ωB97M-V//r²SCAN+rVV10 with a CCSD(T) cluster correction gives the reaction O-AlMe2* + H2O → O-AlMe(OH)* + CH4 (co-reactant's ligand exchange; following O-H* + AlMe3 → O-AlMe2* + CH4; the grafted Al is bonded to one O and one OH of the surface) on α-cristobalite SiO2(101) with 4.9 single silanols per nm² (1.63 nm² cell) (remark: not checked against measurements; includes a rearrangement after desorption) a desorption energy of the gaseous product of -0.39 eV.